Calculated properties

Ba2SrCa7Zn2 (space group I4mm)
functional: rev-vdW-DF2
remark: doubtful: it includes the strain energy of another functional's geometry
ΔE_f: -0.05 eV/atom

Zn3PI3 (space group Pm)
functional: r²SCAN
remark: without LO-TO splitting
highest-frequency Γ mode without LO–TO splitting: 380 1/cm

In3Al2P3Sb2 (space group R3m), +2.25% shear strain between [11-20] and [0001]
functional: GGA-PBEsol
remark: without LO-TO splitting
highest-frequency Γ mode without LO–TO splitting: 421 1/cm

BeCdSeTe (space group Pmm2), uniaxially strained by +0.5% along [001]
functional: r²SCAN
E_strain: 0.093 meV per atom
uniaxial tensile stress (negative in compression): 0.268 GPa